Calculated properties

Crystal & Space group & Case & Theory & Remark & Result \\
\hline
orthorhombic RhSi & Pnma & free-standing 1.28 nm thick (001) film, 16 atomic layers, both faces Si-terminated and cut 0.93 Å above the next Rh layer & DFT-r2SCAN & - & g(E$_F$), electronic density of states per atom at the Fermi level 0.370 states/(eV atom) \\
ZrCl$_4$ on chlorine-treated α-Al$_2$O$_3$(0001) with 5.1/nm² terminal Cl and 5.1/nm² bridging OH & - & coverage 0.73 per nm², intact & rev-vdW-DF2//r²SCAN+rVV10 & not checked against measurements & electronic adsorption energy ΔE$_{ads}$, exothermic negative -0.27 eV \\
(111)-oriented aluminum with 4.8 × 10¹⁴ oxygen atoms/cm² added to its bare surface & - & recoil ejection of O from the surface, kick along the outward normal to the O atom, which has 3 O-Al bonds to the surface and lies 0.01 Å below the highest atom, 0.83 nm² cell at 0 K & r²SCAN molecular dynamics & not checked against measurements & estimated outward kinetic energy of the ejected O atom after a recoil of 9.763 eV 0.04 eV; estimated outward kinetic energy of the ejected O atom after a recoil of 10.3 eV 1.16 eV; estimated outward kinetic energy of the ejected O atom after a recoil of 11.27 eV 2.49 eV \\
ZB InP & - & vacancy–P complex (V$_\text{In}$–P$_\text{In}$), charge 0, spin 1/2, about Cs symmetry, nucleus: P with 3 In at 2.55 to 2.56 Å, with the most spin & DD-PBE0 on HSE06 geometries & a lower, rearranged state exists; the isotropic part lacks core polarization & isotropic hfcc a(³¹P) 229 MHz; ³¹P anisotropic hyperfine coupling constant b (A∥ = a + 2b) 220 MHz \\
gaseous Y(vinyl)3⁻ & - & doublet, anion of: trivinylyttrium & ωB97X-D3(BJ) & - & center-to-ligand d$_{min}$(Y–C) 2.371 Å; maximum Y–C distance (central atom to ligand) 2.396 Å; smallest C–Y–C valence angle 108 deg; largest angle subtended at Y by two C atoms 111 deg \\
reaction Zn(C2H5)2* → Zn(C2H5)* + C2H5* on Ru(0001) precovered with 3.1 Me-amd per nm² & - & 1.59 nm² cell, Me-amd: N,N'-dimethylacetamidinate & RPBE//rev-vdW-DF2 & the reactant is unbound in this method, so this means little & intrinsic activation energy of the surface step, from the adsorbed reactant 0.34 eV \\
thermal ALD of Rh on Rh(100) from Rh(acac)(cod), then O3 & - & doses: 10 Pa for 2 s then 100 Pa for 10 s, with 5 s purges, acac: acetylacetonate, cod: 1,5-cyclooctadiene & a mean-field microkinetic model on r²SCAN+rVV10//rev-vdW-DF2 (worse than guessing on published processes) & this model missed its lab check; the model has no sink for the precursor's carbon, so any that stays limits growth; no sign that the precursor is stable; saturation is unsure, as dense layers rebuild the surface & high-temperature end of the ALD window for a scan from 50 to 400 °C 400 °C \\
H_i defect in amorphous In-Ga-Sn oxide, cation ratio In:Ga:Sn = 4:1:1 & - & mean over samples & DFT-r2SCAN & a learned potential made the glass; not checked against measurements; the RPA puts such levels lower in energy; some of its traps are shallow in r2SCAN, and may ionise in a larger cell & +1/-1 transition level depth below the conduction band edge, from the global-minimum site of each charge state -1.00 eV \\
sphalerite ZnSe & - & zinc–selenium divacancy (V$_\text{Zn}$–V$_\text{Se}$), charge 0, atom: Zn with 3 Se at 2.37 to 2.39 Å, 3.0 Å from the defect & DFT-r2SCAN & - & net Bader charge on Zn in the ground state 0.77 e; shift in the QTAIM atomic charge of Zn from its value in the defect-free crystal -0.03 e \\
trigonal Ta$_2$C & P-3m1 & interstitial N (N$_\text{i}$) diffusion, in the slowest direction, along [001] & RPBE + harmonic transition-state theory on rescaled r²SCAN geometries and vibrations & not checked against measurements; one saddle of the network is mostly a move of host atoms, with an assumed prefactor & log₁₀[D(100 °C)/(m² s⁻¹)] -54.2; log₁₀[D(400 °C)/(m² s⁻¹)] -32.5; log₁₀[D(800 °C)/(m² s⁻¹)] -22.4; activation energy for diffusion from the Arrhenius slope at 400 °C 3.62 eV; log₁₀ of the diffusivity prefactor in m²/s at 400 °C -5.4 \\
pristine monoclinic HfO$_2$(001) & - & intact adsorbed H2O, coverage 0.95 per nm² & r²SCAN on r²SCAN+rVV10 geometries & the surface is metastable, as it has a lower form; at best metastable, as a reacted form is lower & vacuum level with the adsorbate relative to that of the adsorbate-free surface -0.51 eV \\
(111) superlattice composed of the perovskites SrTiO$_3$ and BaZrO$_3$ & - & 2 and 2 cation planes in turn, stress-free, space group P1, pseudocubic axes a ≤ b ≤ c & DFT (LDA) & not checked against measurements & unit cell parameter a 3.995 Å; b-axis length 3.997 Å; c-axis lattice constant 4.021 Å; unit-cell volume per formula unit (V/Z) 64.22 Å3; mean octahedron–anion–octahedron bond angle 170.3 deg; max. cell-angle deviation from 90° 0.2 deg \\
amorphous HfO$_2$ film on amorphous InGaZnO$_4$ & - & O atom (bonded to 1 H at 0.98 Å, 1 Ga at 1.96 Å, 1 Zn at 1.97 Å and 1 In at 2.26 Å; bonded to the added H; 4.9 Å into the amorphous InGaZnO4 from the interface) at an O vacancy with added 2 H (charge +4; 5.5 Å into the amorphous InGaZnO4 from the interface) in a stack & r²SCAN ΔSCF on HSE06 geometries & atoms' shifts narrowly missed their lab check; one small model of the interface; includes a wider rearrangement of the stack; atoms move off their sites; the passivant doesn't stay bonded at the defect & O 1s binding energy shift relative to the average inside the defect-free amorphous InGaZnO$_4$ 1.96 eV \\
baddeleyite (ZrO$_2$) & - & Mg–C complex (Mg$_\text{Zr}$–C$_\text{O}$), charge -1, spin 1/2, on the O site with 3 Zr at a mean 2.09 Å, about C1 symmetry, nucleus: O with 4 Zr at 2.15 to 2.29 Å, 4.77 Å from the atom with the most spin & r²SCAN on HSE06 geometries & this charge is never the stable one & ¹⁷O quadrupole coupling constant -0.54 MHz; Voronoi spin population of the atom 0.007 electrons \\
amorphous HfO$_2$ film on amorphous Al$_2$O$_3$ & - & O atom (bonded to 3 Hf at 2.04 to 2.16 Å; 5.1 Å from the defect's centre; 5.8 Å into the amorphous HfO2 from the other interface) at an O vacancy (charge -2; spin moment 2 μB; 5.1 Å into the amorphous HfO2 from the interface) in a stack & r²SCAN ΔSCF on HSE06 geometries & atoms' shifts narrowly missed their lab check; one small model of the interface; the mean of any spin-split line; includes a wider rearrangement of the stack & O 1s binding energy shift relative to the average inside the defect-free amorphous HfO$_2$ -0.71 eV \\
monolayer NbOCl$_2$ in the NbOI$_2$ structure & - & at +4% strain along the halogen-bridged axis with the other axis held, relaxed from a polar start & r²SCAN+rVV10 & not checked against measurements & 2D stress along the metal–oxygen chain axis (tensile positive) 0.24 N/m; 2D stress along the halogen-bridged axis, positive if tensile 2.75 N/m \\
ZrSSe over ZrS$_2$ (S, Zr and Se planes from the bottom up) under AbC AcB-to-AbC BaC sliding & - & sites lettered from the bottom, anions in capitals, strained to a common lattice & DFT (LDA) & not checked against measurements & ideal interlayer shear strength for sliding from AbC BaC stacking 226 MPa \\
an SnS-type monolayer of Si2SeTe (Si and Se above, Si and Te below) & - & in a form with no polar shift, on the polar form's lattice & HSE06 on r²SCAN+rVV10 geometries & not checked against measurements & E$_{tot}$ w.r.t. the polar form 449.50 meV per 4-atom cell \\
La-Mo co-doped m-ZrO$_2$ (P21/c), 12.5 cat% La and 6.25 cat% Mo & - & stress-free, one quasi-random Zr26La4Mo2O64 cell & DFT (LDA) & not checked against measurements; the monoclinic phase is strongly distorted & tr(ε$_∞$)/3 5.47 \\
the reaction SiF3N(CH3)2* → N(CH3)2* + SiF3* on Ni/Si-terminated NiSi(010) (axes b < a < c) & - & - & optB88-vdW//rev-vdW-DF2 & not checked against measurements & ΔE of reaction with adsorbates at infinite separation -0.69 eV \\
bixbyite In2O3 & Ia-3 & Mg on In's site next to interstitial F, charge -1, spin 1/2, on the In site with 6 O at a mean 2.18 Å, about C1 symmetry, nucleus: F with 2 In at 2.13 to 2.16 Å and 1 O at 2.33 Å, part of the defect, 2.33 Å from the atom with the most spin & DFT-HSE06 & a lower, rearranged state exists; in a test radical the isotropic part was over 25% off the all-electron value & smallest-magnitude principal value of the ¹⁹F hyperfine tensor 7.31 MHz; intermediate-magnitude principal value of the ¹⁹F hyperfine tensor 7.83 MHz; largest-magnitude principal value of the ¹⁹F hyperfine tensor 314 MHz; A$_{FC}$^core(¹⁹F) -69.1 MHz \\
sliding parallel WSi$_2$N$_4$ bilayer, from AbBcBbA BcCaCcB to AbBcBbA CaAbAaC stacking & - & under a vertical pressure of 8 GPa, sites lettered from the bottom, anions in capitals & HSE06-D3(BJ) on r²SCAN+rVV10 geometries & not checked against measurements & change in the electrostatic potential step (top vacuum minus bottom vacuum) -674.9 mV; magnitude of ΔP_2D/2 on switching (out-of-plane dipole per unit area) 2.988 pC/m \\
HfZrO$_4$ & Pc & Si–Mg complex (Si$_\text{Hf}$–Mg$_\text{Hf}$), polar orthorhombic phase, Hf and Zr in alternate (001) planes, charge -1, spin 1/2, about C1 symmetry, nucleus: Hf with 7 O at 2.08 to 2.22 Å, 3.51 Å from the atom with the most spin & PBEsol on HSE06 geometries & this charge is never the stable one & Voronoi spin population of the atom -0.001 electrons \\
CdTe (F-43m) at a substitutional Al doping level of 4.5×10²⁰ cm⁻³ (Cd-site dopant fraction x = 3.12%) & - & periodic array of neutral dopants, at the undoped r2SCAN+rVV10 lattice, no spin-orbit coupling & TASK on r²SCAN geometries & the same calculation in HSE06 missed its lab check; the sampled k-points may miss some valleys & blue shift of the absorption edge of the undoped host at the same electron concentration in jellium 0.965 eV; m*$_e$,opt of the undoped host at matched carrier density with jellium compensation 0.394 mₑ; unscreened Drude plasma energy with the dopants replaced by jellium at the same free-electron density 1.26 eV \\
solution-phase equilibrium C$_2$H$_8$N$_2$ + [Ni(C$_2$H$_8$N$_2$)$_2$(H$_2$O)$_2$]²⁺ ⇌ [Ni(C$_2$H$_8$N$_2$)$_3$]²⁺ + 2 H$_2$O (solvent: water) & - & ligand, in any protonation state: ethylenediamine & ωB97M-V/SMD//B3LYP-D4 with no outer waters & this method missed its lab check; the method's mean absolute error on like measurements is 9.3 log units & lg K for complex formation at 25 °C 9.4; standard Gibbs free energy of reaction at 25 °C -53.6 kJ mol⁻¹ \\
polar orthorhombic (Pca21) HfO2 with Ba on 6.25% of the cation sites and compensating vacancies on 3.12% of the O sites & - & (111) film at +2% biaxial strain, one quasi-random Hf30Ba2O62 cell, single domain, axis 1 the long one and 3 along the polarization as counted from fluorite & DFT-r2SCAN & not checked against measurements; the polar phase is strongly distorted & piezoelectric tensor element e31 -3.09 C/m²; piezoelectric tensor element e32 -3.90 C/m²; piezoelectric tensor element e15 -0.42 C/m²; piezoelectric tensor element e24 0.31 C/m² \\
AlN & P6$_3$mc & ordered alloy with B on 1 of 2 Al sites, wurtzite structure, neutral AlBN2 cell of symmetry Cm, B fills whole (0001) planes, in shear on (10-10) along [-12-10], other stresses relaxed & DFT-r2SCAN & the cell distorts with no load, and only one orientation of that was followed; B has broken a bond, so the cell is no longer wurtzite & change in volume when sheared to 15.8% strain -0.2 %; change in volume when sheared to 17.5% strain -0.6 % \\
amorphous indium gallium oxide with an atomic In:Ga ratio of 1:1 & - & In atom (neighbours O at 2.02, 2.05, 2.09 and 2.18 Å; nearest metal Ga at 3.10 Å; 2.2 Å from the defect) at an O vacancy with one H 3.1 Å away (charge 0; as H on metal; the missing O was bonded to 1 In and 2 Ga; the metals nearest to the vacant site are Ga at 1.9 Å, Ga at 2.2 Å, In at 2.2 Å, Ga at 2.6 Å and Ga at 3.5 Å) & DFT-r2SCAN & not checked against measurements; a learned potential made the glass; it may ionize in a larger cell; this method's Ga and In couplings were 30 to 70% too small in two measured radicals; the isotropic part lacks core polarization; this form is never the stable one in HSE06 & ¹¹⁵In hyperfine tensor average (A$_{xx}$ + A$_{yy}$ + A$_{zz}$)/3 532 MHz; principal hyperfine parameter A$_{ii}$ of ¹¹⁵In (smallest in magnitude) 511 MHz; intermediate-magnitude principal value of the ¹¹⁵In hyperfine tensor 513 MHz; principal value of A(¹¹⁵In) with the largest magnitude 572 MHz \\
Ge(111), with one H on each top Ge atom & - & Si atom (in C3H9Si; bonded to 3 C, and to Ge of the surface) of the adsorbed product of the step Ge-H* + SiMe3(NMe2) → Ge-SiMe3* + HNMe2, coverage 0.80 per nm² & PBEsol ΔSCF on r²SCAN+rVV10 geometries & not checked against measurements; the product may have lower forms & E$_B$(Si 2p3/2) − E$_B$(Si 2p3/2, Si bonded to N and 3 C in SiMe3(NMe2) gas) -1.28 eV \\
the aqueous cleavage of the Ti-O bond of Ti(OH)3-OTi(OH)3 (a cluster model of TiO2) by HF & - & 2 further explicit waters, etchant at 1 mol/L, a path on which the metal first binds the new group & PBE0-D3(BJ)/SMD//B3LYP-D4 & this method missed its lab check; the metal has fewer neighbors than in many solids, so may react far more easily than its film; the metal may hold too few waters; ωB97M-V's barriers on metals are below measured ones; forms with a further bridge, which can be much lower, were left out & Gibbs free energy of activation ΔG‡ at 25 °C for the greatest climb from the reactants or any previously reached minimum 57.7 kJ mol⁻¹; log10(k$_{Eyring}$/s⁻¹) per bond at 25 °C with 1 mol/L etchant 2.7 \\
amorphous gallium zinc oxide with an atomic Ga:Zn ratio of 2:1 & - & O atom (bonded to 2 Ga and 1 Zn; 3.63 Å from the defect) at interstitial H (charge +1; as a hydroxyl; nearest metals Ga at 2.4 Å, Ga at 2.4 Å, Ga at 2.6 Å, Ga at 2.9 Å and Ga at 2.9 Å) & HSE06 on r²SCAN geometries & such values missed their lab check; a learned potential made the glass; includes a lasting rearrangement of the glass & ¹⁷O quadrupole coupling constant (C_Q) 6.33 MHz \\
gaseous InH(NH2)2 & - & name: diamidohydridoindium & binary-encounter-Bethe (BEB) theory on Hartree-Fock orbitals with an ωB97M-V threshold & this method missed its lab check & maximum total electron-impact ionization cross section 9.68 Å² \\